When interstitial O at the asymmetric 52.2° grain boundary (3 -4 0)/(2 -11 10) (Σ75) in fcc Rh (site ranked 116 of 164 from the most stable by a learned potential, 0.92 solute atoms per nm²) is calculated with PBEsol + Landauer transport (remark: the same calculation in r2SCAN missed its lab check on pure metals' clean boundaries), the solute contribution to the specific grain boundary resistance is 0.037 fΩ m², the resistance–area product (RA) is 0.460 fΩ m², the average probability that an electron coming from the (3 -4 0) grain is reflected is 51.8 %, the average probability that an electron coming from the (2 -11 10) grain is reflected is 51.3 % and the ballistic Landauer conductance per unit area is 1.121 ×10¹⁵ S/m².